BeMg3S4 (space group R-3m, no. 166) by LDA -> relative permittivity εr (electronic contribution, averaged over directions) 6.185, directionally averaged long-wavelength refractive index 2.487, Δn (ne − no) -0.029